DFT results

* BaAu₂Sn₂ in P4/nmm: r2SCAN bare conduction-electron plasma energy E_p 4.97 eV, lowest principal unscreened plasma frequency 3.62 eV, lowest plasmon excitation energy 11.09 eV, quasi-static Q_LSPR (−ε_1/ε_2) at 633 nm 0.33, α_s (opaque sample) 39 %, luminous transmittance T_lum for a 10 nm thin film 34 %
* Cs₂NaCrCl₆ in P3̄m1: r²SCAN+U+rVV10 shifted to the HSE06 gap ordinary-ray index of refraction at a wavelength of 589 nm 1.77, RI at 589 nm (along c) 1.76